First-principles data

[transition-state theory on r2SCAN+rVV10] amorphous SiO2 film surface with an areal OH density of 4.1/nm², reaction [C4H10O3P]* + Ru(dmbd)(CO)3 → [C4H10O3P]Ru(dmbd)(CO)2* + CO (Ru(dmbd)(CO)3 = tricarbonyl(2,3-dimethylbutadiene)ruthenium) at a full inhibitor layer of butylphosphonic acid (bound by BuPO3H2 + OH* → PC4H10O3* + H2O; 3.4 per nm²), 1.45 nm² cell, gas at 10 Pa (remark: not checked against measurements; an unconfirmed saddle; one patch of a glass that a learned potential made; the slab has a lower form; with estimated vibrations): log10 of the net rate per site in s⁻¹, ignoring competing reactions (150 °C) = -11.7, log10 of the net rate per site in s⁻¹, ignoring competing reactions (250 °C) = -9.7, log10 of the net rate per site in s⁻¹, ignoring competing reactions (350 °C) = -8.3